DFT results

Crystal & Space group & Theory & Remark & Energy of mixing from Si2S3O and Si2Se3O in the C2 structure [meV/atom] \\
\hline
Si4SeS5O2 & P1, No. 1 & HSE & doubtful: it includes the strain energy of another functional's geometry & 2.604 \\